Calculated properties

We ran LDA on CoFeGeV (space group F-43m, cubic) (-1.5% [111] uniaxial strain) and found that its calculated E_gap is 0.0 eV.
When SnCuPF (space group P4/mmm) is calculated with LAK, the calculated E_gap is 0.0 eV.